## SnTl$_{6}$I$_{10}$ (space group P$\bar{3}$1c, no. 163)
r2SCAN results
net magnetization: 0.00 μB/atom

## Sn$_{2}$Ni$_{2}$La (space group P4/nmm, no. 129)
PBE results
net magnetization: 0.00 μB/atom